We ran r2SCAN+rVV10 on an F atom (bonded to Mo; 3.4 Å above the adsorbate-free surface's top heavy atom) of intact adsorbed MoF6 on structurally distorted (100)-oriented cubic TaN with a bare surface (coverage 0.65 per nm²) (remark: the thin slab distorts; the surface is metastable, as it has a lower form; at best metastable, as a reacted form is lower) and found that its length of the F–Mo bond is 1.91 Å.